First-principles data

## gaseous ScH(iPr), name: hydrido(isopropyl)scandium
ωB97M-V//ωB97X-D3(BJ) results
remark: not checked against measurements
adiabatic ionization energy: 5.60 eV